DFT results

amorphous SiO2 of low density, one CO2 molecule, at one cell's bottleneck, in a ring of 9 Si and 9 O atoms, centred 2.83 Å from the nearest atom of the undisturbed glass, closest contact C to O 2.89 Å, at the transition state by r²SCAN+rVV10 (remark: the glass is a bond-switching model) → net AIM charge on the molecule -0.03 e, r_max (longest bond in the molecule) 1.171 Å, largest shift in position of a host atom 0.14 Å, ΔE_strain of the amorphous host 0.03 eV